Computed values

- MoAl (Fd3̄m), (110) surface, 8.7 Å thick film: DFT (r2SCAN) near-Fermi-level density of states (DOS, window half-width ≈ 0.2 eV) 0.598 states/eV per atom